When a neutral Cu interstitial in niobium tungsten selenide (NbWSe4) (P-6m2) (-2.4% biaxial strain in the (0001) plane, 24-atom supercell) is calculated with r²SCAN+rVV10 (remark: doubtful), the density of states within about 0.4 eV of the Fermi level is 0.276 states/eV per atom.

When TiNb2Mo2N5 (P3m1) is calculated with r2SCAN, the density of states within about 0.4 eV of the Fermi level is 0.368 states/eV per atom.

When Nb substituting for Mo in MoAl5 intermetallic (R-3c) (1 of 8 replaced) is calculated with PBEsol, the density of states within about 0.4 eV of the Fermi level is 0.236 states/eV per atom.

We ran PBEsol on W2MoSi6 (Fmmm) and found that its density of states within about 0.4 eV of the Fermi level is 0.126 states/eV per atom.

When a neutral vacancy on the Zn sublattice (next to 4 Cd, 4 Pt and 4 Zn) in LiPt3CdZn3 intermetallic (P-4m2) (cell size N_atoms = 32) is calculated with PBEsol, the density of states within about 0.4 eV of the Fermi level is 0.341 states/eV per atom.

We ran PBE on a neutral B interstitial in ordered Ta0.5Nb0.5N (P-3m1) (+1.2% biaxial strain in the (0001) plane, 32-atom supercell) and found that its density of states within about 0.4 eV of the Fermi level is 0.230 states/eV per atom.

When scandium niobium boride (ScNbB2) (Pmc2_1) is calculated with PBEsol, the density of states within about 0.4 eV of the Fermi level is 0.534 states/eV per atom.

We ran PBEsol on Ag substituting for Bi in LiBi intermetallic (P4/mmm) (1 of 16 replaced) and found that its density of states within about 0.4 eV of the Fermi level is 0.326 states/eV per atom.